Calculated properties

## C14 Laves phase ThMn2
r²SCAN results
average volume per atom: 20 Å^3/atom